PET-MAD-S 1.6 (machine-learned potential) run on CuAu-ordered Ga0.5Al0.5N (P-4m2) finished: atomic volume = 10.9 A^3/atom
vdW-DF run on orthorhombic ZrSi2C3 (Imm2) finished: hole eff. mass (directional harmonic avg.) = 0.847 m₀
PBEsol run on orthorhombic Mo-Ru compound MoRu (Pmmn) finished: calculated energy gap = 0.00 eV [experiment: Mo0.5Ru0.5 (alloy): band gap = 0 eV (a metal, no gap)]
r2SCAN+rVV10 run on monoclinic ordered VI0.75Br1.25 (Cm) (remark: not the ground state; doubtful) finished: hole eff. mass (directional harmonic avg.) = 4.007 m₀
r²SCAN run on tetragonal Zr-Ni-Al compound ZrNi6Al (P4/mmm) finished: atomic volume = 11.9 A^3/atom
PBEsol run on PdPt5Ag2 (Immm), -1.6% uniaxial strain along [001] finished: atomic volume = 15.2 A^3/atom
rMS-RPBEl run on L12 AlCu3, at 3 GPa finished: atomic volume = 12.0 A^3/atom
LDA run on trigonal Hf2TiSe4Te2 (P3m1), +6.75% shear strain between [11-20] and [0001] finished: electronic DOS in a window of about ±0.2 eV centered on the Fermi energy = 0.269 states/eV per atom
EAM (force field) run on cubic Co-Ti-Ni compound Co4Ti3Ni (Im-3m) finished: bulk modulus = 135 GPa
HSE06 run on rhombohedral ordered Hg0.4Mg0.6S0.6Te0.4 (R3m) finished: formation energy per atom = -0.87 eV per atom
optB86b-vdW run on CaN2Cl2 (C2/m) (remark: doubtful) finished: hole eff. mass (directional harmonic avg.) = 4.304 m₀
r²SCAN run on rhombohedral scandium gold sulfide ScAuS2 (R-3m) finished: atomic volume = 22.8 A^3/atom
HSE06 run on tetragonal Cu-Ag-In compound CuAgIn4 (P4/mmm), on the lattice of AuAgIn4 finished: lowest Γ-point phonon frequency excluding acoustic modes (imaginary reported as negative) = 56.13 cm⁻¹
HSE06 run on rhombohedral CsClF6 (R-3m) finished: atomic volume = 19.2 A^3/atom
rev-vdW-DF2 run on α-As2Te3 (C2/m) finished: formation energy per atom = -0.02 eV per atom [experiment: formation enthalpy = -37.7 kJ/mol (monoclinic, 298.15 K)]
r²SCAN run on orthorhombic scandium cobalt manganese germanide ScCoMnGe2 (F222) finished: total magnetic moment per atom = 0.79 μB/atom
MACE-MPA-0 (machine-learned potential) run on trigonal In6N2PAs3 (P3m1) finished: formation energy per atom = 0.02 eV per atom
PBEsol run on cubic Ta-Mn-Ir-Tl compound TaMnIrTl (F-43m) finished: electronic DOS in a window of about ±0.4 eV centered on the Fermi energy = 0.666 states/eV per atom, highest phonon frequency at q = 0 for the cell used in the calculation = 229.4 cm⁻¹
r²SCAN run on cubic Zr-Ni-Zn compound ZrNi4Zn (F-43m) finished: λ = 0.236, electron mean free path (EMFP) at room temperature = 5.561 nm
LDA run on W3Ru (Immm) (remark: doubtful: it includes the strain energy of another functional's geometry) finished: formation energy per atom = 0.18 eV per atom
PET-MAD-S 1.6 (machine-learned potential) run on D022 TaPt3 (I4/mmm) finished: GH = 108.2 GPa, VRH Young's modulus = 279.3 GPa, elastic stiffness c11 = 317.4 GPa, elastic stiffness c12 = 175.5 GPa, elastic stiffness c13 = 163.0 GPa, elastic stiffness c33 = 366.2 GPa
r²SCAN run on orthorhombic nickel bismuth antimonide Ni6BiSb (Cmmm) finished: mass per unit volume = 10.86 g/cm3, average nearest-neighbor distance ⟨dNN⟩ = 2.609 Å, lattice constant a = 5.326 Å, b lattice parameter = 7.303 Å, lattice constant c = 5.369 Å, mean interatomic distance between antimony and its 12 nearest neighbouring atoms = 2.627 Å
optB88-vdW run on tetragonal La-Pt-In compound LaPtIn3 (I4mm) finished: lowest Γ-point phonon frequency excluding acoustic modes (imaginary reported as negative) = 26.12 cm⁻¹
r²SCAN run on orthorhombic V-Mo-Al-Zn compound V6Mo3AlZn2 (Immm) finished: longitudinal sound velocity vl (polycrystalline) = 5.909 km/s, transverse elastic wave velocity in the polycrystal = 2.581 km/s, elastic Debye temperature θD = 360.3 K